First-principles data

Ni6InSb (Fm-3m, cubic) / r²SCAN, from the elastic constants / longitudinal elastic wave velocity of the polycrystalline aggregate 5.45 km s⁻¹ / polycrystalline transverse sound velocity 2.86 km s⁻¹ / Debye temperature (TD) derived from the elastic tensor 407 K
delafossite LaCuO2 (R-3m, rhombohedral) / r²SCAN+rVV10, from the elastic constants / longitudinal elastic wave velocity of the polycrystalline aggregate 5.18 km s⁻¹ / polycrystalline transverse sound velocity 2.18 km s⁻¹ / Debye temperature (TD) derived from the elastic tensor 269 K
ZnBe2O3 (Cmc21) / r²SCAN, from the elastic constants / longitudinal elastic wave velocity of the polycrystalline aggregate 8.80 km s⁻¹ / polycrystalline transverse sound velocity 4.98 km s⁻¹ / Debye temperature (TD) derived from the elastic tensor 818 K